Simulation summary

Within r2SCAN+rVV10 with HSE06 band edges, N on Se's site in MgGa2Se2S2 in R-3m is found to have a unpaired electrons (charge +1) of 0.00, a unpaired electrons (charge 0) of 1 and a unpaired electrons (charge -1) of 0.00.
As on S's site in IrPS in P213 was studied in r2SCAN with HSE06 band edges, where its unpaired electrons (charge 0) equals 1 and its unpaired electrons (charge -1) equals 0.00.
A Be-on-B substitution in hexagonal Sr3(BO3)P in P63/mmc, #194 was studied in r2SCAN with HSE06 band edges (remark: further charges may be stable), where its unpaired electrons (charge 0) equals 1 and its unpaired electrons (charge -1) equals 0.00.
Within r2SCAN+rVV10 with HSE06 band edges, a vacant Ca site in orthorhombic Sr2CaP2 in Ibam, #72 (remark: further charges may be stable) is found to have a unpaired electrons (charge +4) of 0.00, a unpaired electrons (charge +3) of 1, a unpaired electrons (charge +2) of 0.00, a unpaired electrons (charge 0) of 0.00 and a unpaired electrons (charge -2) of 0.00.
Within r2SCAN with HSE06 band edges, N on O's site in Ca2V2O7 in C2/m (site 2c at 0 0 0.5) is found to have a unpaired electrons (charge +3) of 0.00, a unpaired electrons (charge +2) of 1, a unpaired electrons (charge +1) of 0.00 and a unpaired electrons (charge -1) of 0.00.
A Mn-on-In substitution in orthorhombic ordered In0.5Al0.5N in Pmc21, #26 was studied in r2SCAN with HSE06 band edges, where its unpaired electrons (charge +2) equals 2, its unpaired electrons (charge +1) equals 3, its unpaired electrons (charge 0) equals 4 and its unpaired electrons (charge -1) equals 5.
A C-on-N substitution in hexagonal magnesium imide in P6/m, #175 (6k position, fractional coordinates 0.08, 0.35, 0.5) was studied in r2SCAN with HSE06 band edges, where its unpaired electrons (charge +3) equals 0.00, its unpaired electrons (charge +2) equals 1, its unpaired electrons (charge 0) equals 1 and its unpaired electrons (charge -1) equals 0.00.
A Se-on-P substitution in monoclinic beryllium diphosphide in C2/c, #15 (Wyck. 8f, x/a = 0.17, y/b = 0.06, z/c = 0.92) was studied in r2SCAN with HSE06 band edges, where its unpaired electrons (charge +1) equals 0.00 and its unpaired electrons (charge 0) equals 1.